First-principles data

[HSE06] zinc-blende SiGe [F-43m], Cu on Si's site, an ordered alloy, charge -2, spin 1/2, about Cs symmetry, nucleus: Si with 4 Ge at 2.41 Å, 2.41 Å from the atom with the most spin, mean of 2 alike (remark: the isotropic part lacks core polarization): principal ²⁹Si hyperfine value (smallest in size) = -10.5 MHz, principal ²⁹Si hyperfine value (middle in size) = -11.8 MHz, principal ²⁹Si hyperfine value (largest in size) = -20.9 MHz